Calculated properties

amorphous form of InGaZnO4, O atom (bonded to 1 In, 2 Ga and 1 Zn; 3.84 Å from the defect) at an O vacancy (charge +2; the missing O was bonded to 1 In, 1 Ga and 1 Zn; nearest metals In at 2.1 Å, Ga at 2.3 Å, Zn at 2.4 Å, In at 3.0 Å and In at 3.4 Å)
functional: LAK on r²SCAN geometries
remark: such values missed their lab check; a learned potential made the glass
C_Q(¹⁷O): -2.38 MHz